DFT results

When AgCu3As4S4 in Pm is calculated with DFT-PBEsol, the density of states within about 0.4 eV of the Fermi energy is 0.107 states/eV per atom.
We ran DFT-PBEsol on InAu2Bi in P-6m2 and found that its density of states within about 0.4 eV of the Fermi energy is 0.352 states/eV per atom.
When SrPbZrNbO6 in P2/m is calculated with DFT-PBE, the density of states within about 0.4 eV of the Fermi energy is 0.281 states/eV per atom.
When P replacing B in LuOs3B2 in P6/mmm (1/12 substitution) is calculated with LAK, the density of states within about 0.4 eV of the Fermi energy is 0.524 states/eV per atom.
We ran DFT-PBEsol on Mo substituting for Zr in rock-salt ZrN in Fm-3m (1 in 16) and found that its density of states within about 0.4 eV of the Fermi energy is 0.322 states/eV per atom.
When PdSeS in Pca21 is calculated with DFT-PBE (remark: doubtful), the density of states within about 0.4 eV of the Fermi energy is 0.169 states/eV per atom.
We ran SCAN on CoSi2 in I4/mmm (under -1.2% of biaxial strain in the (001) plane) and found that its density of states within about 0.4 eV of the Fermi energy is 0.336 states/eV per atom.
We ran DFT-r2SCAN on Ag6Pb6Au2BiSb in Amm2 and found that its density of states within about 0.4 eV of the Fermi energy is 0.335 states/eV per atom.
When Ni4AgCuSn2 in R-3m is calculated with DFT-r2SCAN, the density of states within about 0.4 eV of the Fermi energy is 0.549 states/eV per atom.
When As replacing Se in a sheet of HfNbSeSTe2 (1/6 substitution) is calculated with DFT-PBEsol, the density of states within about 0.4 eV of the Fermi energy is 0.462 states/eV per atom.
When a neutral H interstitial defect in CoTe2 in Pnnm (supercell of 24 atoms) is calculated with DFT-PBE, the density of states within about 0.4 eV of the Fermi energy is 0.722 states/eV per atom.
We ran DFT-PBEsol on La2CuO4 in Fmmm and found that its density of states within about 0.4 eV of the Fermi energy is 0.188 states/eV per atom.
We ran optB88-vdW on HfZrTiN3 in P3m1 and found that its density of states within about 0.4 eV of the Fermi energy is 0.341 states/eV per atom.
We ran DFT-PBEsol on F substituting for O in Y2BiO2 in I4/mmm (under -0.75% of biaxial strain in the (001) plane (on the ordered crystal's own axes), 1 in 10) and found that its density of states within about 0.4 eV of the Fermi energy is 0.120 states/eV per atom.
We ran DFT-PBEsol on Ta replacing Zr in Hf2Zr2CN3 in R-3m (1/8 substitution) and found that its density of states within about 0.4 eV of the Fermi energy is 0.275 states/eV per atom.
When a neutral Ru-on-Mo antisite in MoRu in P-6m2 (+1.6% biaxial strain in the (0001) plane, 36-atom supercell) is calculated with DFT-PBEsol, the density of states within about 0.4 eV of the Fermi energy is 0.984 states/eV per atom.